HSE06 gives Cd3STe4Zn2 in Imm2 a calculated direct band gap of 1.552 eV and a hole effective mass mh* harmonically averaged over directions of 0.287 m₀.

sX-LDA gives Al4As4InSb in Imm2 (+0.5% biaxial strain in the (001) plane) a calculated direct band gap of 1.238 eV.